Calculations on a Ga atom (bonded to 5 O; to 6 O without the defect; 1.98 Å from the defect) at an O vacancy (charge +2; the missing O was bonded to 3 Ga; nearest metals Ga at 2.0 Å, Ga at 2.1 Å, Ga at 2.7 Å, Ga at 2.9 Å and Ga at 3.3 Å) in non-crystalline Ga-Zn oxide of metal composition Ga:Zn = 5:1 with LAK on r2SCAN geometries (remark: such values missed their lab check; a learned potential made the glass; includes a lasting rearrangement of the glass) yield a ⁷¹Ga C_Q of -17.7 MHz.
Calculations on a Ga atom (bonded to 5 O at 1.85 to 2.10 Å) (the lower in coupling of 2 such) in non-crystalline Ga2O3 (defect-free, melt-quenched sample 7) with r2SCAN with semicore states (remark: such values missed their lab check; a learned potential made the glass) yield a ⁷¹Ga C_Q of -17.3 MHz.